adsorbed CH₂ on Rh(111) (cyclopentadienyl precoverage 1.9 nm⁻²), surface cell area 1.57 nm²; rev-vdW-DF2; d(C_ads–Rh_surf), shortest: 2.02 Å; d(H_ads–Rh_surf), shortest: 1.80 Å; largest C-H bond length inside the adsorbate: 1.21 Å